With r²SCAN+rVV10, we obtain for monoclinic BiBeCl₅ [P2₁/c] a formation energy per atom of -1.39 eV/atom.
When FeSO4 (orthorhombic) is measured, the density is 3.65 g/cm³ (298 K). Calculations on FeSO4 [I-4] with r²SCAN+U yield a density ρ of 2.64 g/cc and an energy relative to the most stable decomposition products of 78 meV per atom.
Calculations on monoclinic Ag₂PdBr₆ [C2/m] with r²SCAN with spin-orbit coupling yield a VB-edge spin splitting Δv from r2SCAN of 0.000 meV, a valence-band-edge Rashba constant calculated with r²SCAN of 0.00 eV Å, a spin splitting at the bottom of the conduction band with the r2SCAN meta-GGA of 0.000 meV, a Rashba parameter at the conduction band minimum (r2SCAN) of 0.00 eV Å and a valley splitting Δv of the valence band edge at the r²SCAN level of 0.000 meV.
With GGA-PBE, we obtain for rhombohedral Zr₃B₄S [R3̄m] a formation energy per atom of -1.10 eV/atom.
With HSE06, we obtain for Hg3Te2At2 [R-3m] a theoretical E_gap of 2.03 eV.
Calculations on rhombohedral Fe₃Co₂ [R3̄m] with r²SCAN yield a density ρ of 8.27 g/cc, an energy relative to the most stable decomposition products of 33 meV per atom, a cohesive energy (E_coh) of 4.85 eV/atom and a density of states at the Fermi level of 0.42 per eV per atom.
Calculations on YIrSi3 [I4mm] with r²SCAN yield an atomic volume of 17.0 Å3/atom.
Calculations on ZnCN2 [Fdd2] (temperature: 300) with r²SCAN+rVV10 yield a phonon thermal conductivity κph in the direction where it is highest, from the Boltzmann equation with r2SCAN at 300 K of 15.21 W/m-K, a 300 K lattice thermal conductivity (LTC) in the lowest-κ direction from r2SCAN Boltzmann transport calculations of 7.16 W/m-K, a ratio of largest to smallest principal lattice thermal conductivity at 300 K from the phonon Boltzmann equation at the r²SCAN level of 2.12, a lattice contribution to the thermal conductivity at 300 K (directional average, single isotope per element, r2SCAN + BTE) of 11.35 W/m-K, a r2SCAN Boltzmann-equation mean phonon linewidth relative to frequency at 300 K of 1.7 % and a r2SCAN BTE coherent share of κ_lat at 300 K of 2 %.